First-principles data

- MnTiPb2O6 (space group P4/mmm, #123), +2% biaxial strain in the (001) plane, other dimensions held: MACE-MPA-0 (machine-learned potential) strain energy per atom 10.57 meV per atom, mean in-plane stress σ∥ (positive = tensile) 6.531 GPa